Calculated properties

Compound	Symmetry	System	Theory	Result
ordered Co2Ge0.5Si0.5	P-6m2, No. 187	at p = 6 GPa	GGA-PBE	density of states within about 0.2 eV of the Fermi energy 0.907 states/eV per atom
Sr2RuNbO6	P4/mmm, No. 123	ε_biax = -0.8% in the (110) plane	GGA-PBE	a-axis length 4.030 Å; lattice parameter c 7.910 Å; crystallographic density D_x 6.014 g cm⁻³; nearest-neighbor distance averaged over all atoms 2.131 Å; minimum first-shell distance around Nb 1.943 Å; d_max from Nb to its first coordination shell 2.015 Å
Ga2B2N3As	Pmm2	at 2 GPa	PBE0	theoretical minimum direct energy gap 3.014 eV
TaAs	P-6m2, No. 187	-	MS2	volume 17.0 Å3/atom